Calculated properties

SiClN(C(CH₃)(NCH₃))(CH₃) on Co/Si-terminated CoSi(100) / rev-vdW-DF2 (remark: this method missed its lab check) / formation energy, gas references CH₄, NH₃, SiH₄, HCl and H₂ 1.22 eV
Rh(acac)(CO) adsorbed on Al/Rh-terminated RhAl(110), acac: acetylacetonate / rev-vdW-DF2 (remark: this method missed its lab check) / ΔE_form (ref. Rh(s), CH₄(g), H₂O(g), H₂(g)) 5.46 eV
CH3N(CH)CCH2 adsorbed on Al/Co-terminated CoAl(110) / rev-vdW-DF2 (remark: this method missed its lab check) / E_form (ref. CH₄(g), NH₃(g), H₂(g)) 4.19 eV
Mo((CH3)3CN)2(CH3NCH2)(N(CH3)2) adsorbed on Si-terminated tetragonal MoSi2(112) / optB88-vdW//rev-vdW-DF2 (remark: the same calculation in rev-vdW-DF2 missed its lab check) / ΔE_form (ref. Mo(s), CH₄(g), NH₃(g), H₂(g)) 7.48 eV